gas-phase dissociation C2H3F → CH2=CF + H, parent molecule: fluoroethylene by CCSD(T)//ωB97X-D3(BJ) (remark: not checked against measurements) => bond dissociation energy (BDE) at 0 K 4.78 eV
vapor-phase elimination of atomic Cl from CoF2Cl to give CoF2 by PBE0-D3(BJ)//ωB97X-D3(BJ) (remark: not checked against measurements) => bond dissociation energy (BDE) at 0 K 2.07 eV
the gas-phase dissociation HfOF2 → HfF2 + O by B2GP-PLYP-D3(BJ)//ωB97X-D3(BJ) (remark: not checked against measurements; the spin-orbit correction may lower a closed shell slightly too much) => bond dissociation energy (BDE) at 0 K 6.92 eV
gas-phase dissociation Ti(OEt)2 → Ti(OEt) + OEt by PBE0-D3(BJ)//ωB97X-D3(BJ) (remark: not checked against measurements; a ground state's spin is unsure; a structure keeps a stray imaginary mode) => bond dissociation energy (BDE) at 0 K 4.74 eV
gas-phase dissociation CH3CHFCH3 → iPr + F, parent molecule: 2-fluoropropane by r2SCAN-D4//ωB97X-D3(BJ) (remark: not checked against measurements) => bond dissociation energy (BDE) at 0 K 4.70 eV
gas-phase dissociation ZrCpF → ZrF + Cp by ωB97M-V//ωB97X-D3(BJ) (remark: not checked against measurements; a ground state's spin is unsure) => bond dissociation energy (BDE) at 0 K 4.56 eV
vapor-phase elimination of atomic O from RuOCl4 to give RuCl4 by r2SCAN-D4//ωB97X-D3(BJ) (remark: not checked against measurements; a ground state's spin is unsure) => bond dissociation energy (BDE) at 0 K 3.64 eV
vapor-phase CH2FCHF splitting into neutral CH2F and CHF fragments, parent molecule: 1,2-difluoroethyl radical by r2SCAN-D4//ωB97X-D3(BJ) (remark: not checked against measurements) => bond dissociation energy (BDE) at 0 K 3.87 eV
the gas-phase dissociation MoH2F4 → MoH2F3 + F by r2SCAN-D4//ωB97X-D3(BJ) (remark: not checked against measurements) => bond dissociation energy (BDE) at 0 K 4.02 eV
vapor-phase elimination of atomic Br from MnBr(CO)5 to give Mn(CO)5 by r2SCAN-D4//ωB97X-D3(BJ) (remark: not checked against measurements) => bond dissociation energy (BDE) at 0 K 2.66 eV
gas-phase dissociation Ru(acac)2(CO) → Ru(acac)2 + CO, acac: acetylacetonato by ωB97M-V//ωB97X-D3(BJ) (remark: not checked against measurements; far from the other functionals) => bond dissociation energy (BDE) at 0 K 1.54 eV
the gas-phase dissociation VS2 → VS + S by PBE0-D3(BJ)//ωB97X-D3(BJ) (remark: not checked against measurements) => bond dissociation energy (BDE) at 0 K 3.83 eV
the gas-phase dissociation MoCp(allyl)(CO)2 → Mo(allyl)(CO)2 + Cp by PBE0-D3(BJ)//ωB97X-D3(BJ) (remark: not checked against measurements; a ground state's spin is unsure) => bond dissociation energy (BDE) at 0 K 4.75 eV
the gas-phase dissociation CdH2 → CdH + H by PBE0-D3(BJ)//ωB97X-D3(BJ) (remark: not checked against measurements) => bond dissociation energy (BDE) at 0 K 2.92 eV
vapor-phase elimination of atomic O from AsOF to give AsF by ωB97M-V//ωB97X-D3(BJ) (remark: not checked against measurements) => bond dissociation energy (BDE) at 0 K 5.47 eV
gas-phase dissociation SiH2(SMe) → SiH(SMe) + H by ωB97M-V//ωB97X-D3(BJ) (remark: not checked against measurements) => bond dissociation energy (BDE) at 0 K 2.12 eV
vapor-phase TeH(CF3) splitting into neutral TeH and CF3 fragments by r2SCAN-D4//ωB97X-D3(BJ) (remark: not checked against measurements) => bond dissociation energy (BDE) at 0 K 2.02 eV
vapor-phase elimination of atomic F from XeF2 to give XeF by CCSD(T)//ωB97X-D3(BJ) (remark: not checked against measurements) => bond dissociation energy (BDE) at 0 K 2.52 eV
gas-phase dissociation InMe2(SiH3) → InMe(SiH3) + CH3 by B2GP-PLYP-D3(BJ)//ωB97X-D3(BJ) (remark: not checked against measurements) => bond dissociation energy (BDE) at 0 K 2.59 eV
vapor-phase elimination of atomic F from RuF(NH2) to give Ru(NH2) by B2GP-PLYP-D3(BJ)//ωB97X-D3(BJ) (remark: not checked against measurements) => bond dissociation energy (BDE) at 0 K 4.99 eV
gas-phase dissociation GaH2(NHtBu) → GaH(NHtBu) + H by ωB97M-V//ωB97X-D3(BJ) (remark: not checked against measurements) => bond dissociation energy (BDE) at 0 K 3.46 eV
gas-phase dissociation TaCl3(OEt) → TaCl2(OEt) + Cl by PBE0-D3(BJ)//ωB97X-D3(BJ) (remark: not checked against measurements) => bond dissociation energy (BDE) at 0 K 4.36 eV
gas-phase dissociation MoCp2Br2 → MoCpBr2 + Cp by ωB97M-V//ωB97X-D3(BJ) (remark: not checked against measurements) => bond dissociation energy (BDE) at 0 K 2.68 eV
the gas-phase dissociation SrO → Sr + O by r2SCAN-D4//ωB97X-D3(BJ) (remark: not checked against measurements) => bond dissociation energy (BDE) at 0 K 4.78 eV
gas-phase dissociation Zn(OiPr)2 → Zn(OiPr) + OiPr by B2GP-PLYP-D3(BJ)//ωB97X-D3(BJ) (remark: not checked against measurements) => bond dissociation energy (BDE) at 0 K 3.70 eV
vapor-phase InCl2(OH) splitting into neutral InCl2 and OH fragments by r2SCAN-D4//ωB97X-D3(BJ) (remark: not checked against measurements) => bond dissociation energy (BDE) at 0 K 3.33 eV
gas-phase dissociation CHF2CH2 → CH2=CF2 + H, parent molecule: 2,2-difluoroethyl radical by B2GP-PLYP-D3(BJ)//ωB97X-D3(BJ) (remark: not checked against measurements) => bond dissociation energy (BDE) at 0 K 1.51 eV
gas-phase dissociation tBu-dad → (CH3)2CNCHCHNC(CH3)3 + CH3, parent molecule: 1,4-di-tert-butyl-1,4-diazabutadiene by ωB97M-V//ωB97X-D3(BJ) (remark: not checked against measurements) => bond dissociation energy (BDE) at 0 K 2.86 eV
vapor-phase elimination of atomic F from OsOF4 to give OsOF3 by B2GP-PLYP-D3(BJ)//ωB97X-D3(BJ) (remark: not checked against measurements) => bond dissociation energy (BDE) at 0 K 3.74 eV
the gas-phase dissociation PbI2 → PbI + I by CCSD(T)//ωB97X-D3(BJ) (remark: not checked against measurements) => bond dissociation energy (BDE) at 0 K 2.23 eV
gas-phase dissociation Zn(SiMe3) → Zn + SiMe3 by PBE0-D3(BJ)//ωB97X-D3(BJ) (remark: not checked against measurements) => bond dissociation energy (BDE) at 0 K 0.64 eV
vapor-phase elimination of atomic H from AlH(NCO) to give Al(NCO) by B2GP-PLYP-D3(BJ)//ωB97X-D3(BJ) (remark: not checked against measurements) => bond dissociation energy (BDE) at 0 K 1.55 eV